Crystal & Case & Method & Result \\
\hline
beta-silicon nitride & N interstitial (N_i), charge +1, on the N site with 3 Si at 1.73 Å & r2SCAN meta-GGA & N Bader charge (mean of 3 atoms, 2.7 Å from defect centre) -2.30 e; Bader charge of one Si atom 2.8 Å from the defect center 3.08 e; N Bader charge (mean of 2 atoms, 2.9 Å from defect centre) -2.30 e; Si Bader charge (mean of 2 atoms, 3.2 Å from defect centre) 3.08 e; N Bader charge (mean of 2 atoms, 3.3 Å from defect centre) -2.31 e; N Bader charge (mean of 2 atoms, 3.6 Å from defect centre) -2.27 e \\
clean Si(100)-p(2×2) surface with asymmetric dimers & N atom (bonded to 2 H and C, and to Si of the surface) of intact adsorbed aniline, coverage 0.85 per nm² & r2SCAN on r2SCAN+rVV10 geometries & atoms-in-molecules (AIM) charge on N in the ground state -1.35 e; Bader charge on core-ionised N, counting the hole's positive charge -1.28 e; adsorbate's uptake of Bader electrons in response to core ionisation (overstates the charge transfer) 0.28 \\
bare Cu(111) & N atom (bonded to 2 N, and to Cu of the surface) of intact adsorbed benzotriazole, coverage 1.14 per nm² & r2SCAN on r2SCAN+rVV10 geometries & atoms-in-molecules (AIM) charge on N in the ground state -0.15 e; Bader charge on core-ionised N, counting the hole's positive charge -0.50 e; adsorbate's uptake of Bader electrons in response to core ionisation (overstates the charge transfer) 1.09 \\
pristine Mo(110) & N atom (bonded to 2 C and Hf, and to Mo of the surface; one of 3 alike) of intact adsorbed HfCp(NMe2)3, coverage 0.89 per nm² & r2SCAN on r2SCAN+rVV10 geometries & atoms-in-molecules (AIM) charge on N in the ground state -1.27 e; Bader charge on core-ionised N, counting the hole's positive charge -1.22 e; adsorbate's uptake of Bader electrons in response to core ionisation (overstates the charge transfer) 0.64; spread of initial-state N 1s binding-energy shifts over like sites (maximum minus minimum) 0.15 eV \\